DFT results

Within r2SCAN, Sc7B2N5H2 [R3m, #160] is found to have an average volume per atom of 10.6 Å^3/atom.
The (010) surface of Mo5B5Sb [Cmmm] was studied in the study of adsorption in HSE06+D4 (starting from r2SCAN's structures), where its ΔE_O* (HSE06+D4) equals 1.21 eV.
Within HSE06, MgZnBe3Se3S2 [Cmc21, #36] (carriers: holes) (remark: or more) is found to have a maximum effective mass of holes over all directions with the HSE06 hybrid functional of 50 m_0.
Within r2SCAN, Pb4Ru4O13 [Pmma, #51] is found to have a maximum atomic magnetic moment μ_max of 1.18 μ_B, a saturation magnetic polarisation Js of 0.00 T and a spin polarization ratio at the Fermi energy (absolute value) of 0.00 %.
Within r2SCAN, harmonic, Ni5Ta3O12 [R3c, #161] is found to have a lowest Γ-point optical phonon frequency (r2SCAN, negative if imaginary) of 73 cm⁻¹, a r2SCAN maximum zone-center phonon frequency without the nonanalytic correction of 798 cm⁻¹, a DFT (r2SCAN) frequency of the lowest-lying period-doubling lattice mode (imaginary taken as negative) of 56 cm⁻¹, a most negative vibrational frequency with the r2SCAN meta-GGA (0 if all frequencies are real) of 0 cm⁻¹, a maximum phonon frequency (r2SCAN) of 798 cm⁻¹ and an average phonon frequency (r2SCAN) of 327 cm⁻¹.
zinc nitride [R-3m, #166] was studied in r2SCAN, where its ρ equals 5.75 g/cm³, its decomposition energy (negative if stable) equals 43 meV/atom and its atomization energy per atom equals 2.78 eV per atom. As measured, Zn3N2 (cubic, Ia-3) has a density of 6.4 g/cm³ (calculated from crystal structure).
Within r2SCAN+rVV10, KW4N5 [P4/mmm, #123] is found to have a calculated band gap Eg of 0.00 eV.
La2OCl4 [P21/m, #11] was studied in r2SCAN+U, at the ground state's structure, where its estimated energy separation from the Ce³⁺ 5d state to the conduction band minimum equals 0.25 eV.
silicon carbide [Pa-3, #205] was studied in mBJ, where its calculated Eg^dir − Eg (mBJ) equals 0.00 eV.
dimorphite (As4S3) [Pnma] was studied in r2SCAN+rVV10, where its shear modulus equals 6 GPa and its tensile modulus equals 15 GPa.
ThCo5P3H [Cmcm, #63] was studied in r2SCAN, where its ρ equals 8.70 g/cm³, its decomposition energy (negative if stable) equals 43 meV/atom, its atomization energy per atom equals 4.84 eV per atom and its electronic density of states at the Fermi level N(EF) equals 0.39 per eV per atom.
The (211) surface of Y2RuIr [Fm-3m, #225] was studied in r2SCAN, where its surface energy per unit area equals 1.86 J/m^2.
K2Nb5O8 [P4mm, #99] was studied in r2SCAN, where its average volume per atom equals 13.7 Å^3/atom.
Within r2SCAN+rVV10, Li4RuH6 [P4/mnc, #128] is found to have a calculated band gap Eg of 2.90 eV.
Within r2SCAN, Mg3Rh2F12 [P-421m] is found to have a ΔHf of -2.85 eV per atom.
The (001) surface of La5Au2Bi3Sb2 [I4/mmm, #139] was studied in RPBE, where its E_ads(H) from RPBE equals 0.38 eV.
La5Pt2Bi3Sb2 [P-3m1, #164] was studied in r2SCAN+D4, where its bulk modulus equals 72 GPa.
CuV4O10 [C2/m] was studied in r2SCAN (remark: the magnetic order is undecided), where its magnetic moment equals 0.00 μ_B/atom.
Li12HgCd5S12 [P-42m] was studied in r2SCAN+rVV10, where its magnetic moment equals 0.00 μ_B/atom.
The (100) surface of rock-salt scandium nitride was studied in r2SCAN+rVV10, where its ionisation energy equals 3.74 eV.
AgIn2SbTe2 [I-4m2, #119] was studied in HSE06+D3, where its calculated band gap Eg equals 0.63 eV.
Within r2SCAN, PbSbF7 [P21/c, #14] is found to have an average volume per atom of 15.4 Å^3/atom.
Within r2SCAN, CuMgAsO4 [Cmcm, #63] is found to have a ρ of 4.89 g/cm³, a decomposition energy (negative if stable) of 80 meV/atom and an atomization energy per atom of 4.50 eV per atom.
The (111) surface of Fe3Co5 [Cmmm] was studied in r2SCAN, where its work function Φ equals 4.37 eV.